DFT results

AuAgIn in P63/mmc, #194 by LDA → average DOS within approximately ±0.2 eV of the Fermi level 0.231 states/eV per atom
GaAl5As6 in Pmm2, +3% biaxial strain in the (001) plane, other dimensions held by GFN1-xTB (tight binding) → total energy per atom referenced to zero strain 16.17 meV per atom, average in-plane stress (tensile positive) 3.641 GPa
Mo4S3Se3Te2 in P3m1, #156, +2.4% biaxial strain in (0001), no Poisson relaxation by PBE → calculated energy gap 0.00 eV
Ga4TeSeS2, sheet by r2SCAN+D3(BJ) → calculated lowest direct band-gap energy E_dir 1.851 eV
Sn2CSiO8 in C2, #5 by MACE-MPA-0+D3(BJ) (machine-learned potential) (remark: doubtful: it relaxed to a cell whose proportions differ from the given one's by over 8%) → minimum optical phonon frequency ω_min at the Γ point (imaginary modes negative) 80.93 cm^-1
Sr2TiGeO6 in Fm-3m, #225 by GW (G0W0 from PBE) → calculated energy gap 4.41 eV
Bi2Br2ClI3, sheet by MS2 (remark: doubtful: it includes the strain energy of another functional's geometry) → E_form -0.72 eV per atom
Nb2O5 in Pmm2, #25, +0.5% biaxial strain parallel to (010) by PBEsol → hole effective mass (harmonic mean over directions) 1.876 m0, total energy per atom referenced to zero strain 0.763 meV per atom, average in-plane stress (tensile positive) 2.367 GPa
WNbO4 in Cmmm, #65, at the lattice parameters of WVO4 by PBE → average DOS within approximately ±0.2 eV of the Fermi level 0.503 states/eV per atom
CuSnO2 in P4mm, #99 by LDA (VWN) (remark: doubtful) → average DOS within approximately ±0.2 eV of the Fermi level 0.387 states/eV per atom
HfSi3C2Ge2 in P3m1 by r2SCAN+rVV10 → ρ 6.004 g/cm³, average nearest-neighbour interatomic distance 2.101 Å, cell parameter a 3.206 Å, lattice constant c 13.43 Å, first-shell ⟨d⟩ at the Hf site 2.216 Å
ordered Sn0.75Si0.25O2 in R-3, #148 by optB88-vdW (remark: doubtful: the k-points may have missed a band edge, or a crossing of bands) → calculated energy gap 0.64 eV
ordered GeSe0.5Te0.5 in P4/mmm, #123, under an applied pressure of 1.5 GPa by PET-MAD-S 1.6 (machine-learned potential) (remark: without LO-TO splitting) → top zone-centre optical mode 90 cm^-1
ScIn3O6 in Cm, on the lattice of ScGa3O6 by TPSS → calculated lowest direct band-gap energy E_dir 1.241 eV
Mg5Zn2O7 in C2/m, #12, +3% biaxial strain in (100), no Poisson relaxation by PBE → total energy per atom referenced to zero strain 18.81 meV per atom, average in-plane stress (tensile positive) 9.954 GPa
Ag3Zn3Ge2 in Pmm2, +1.6% biaxial strain in the (001) plane by PET-OMAD-S (machine-learned potential) → mean atomic volume 16.3 A^3/atom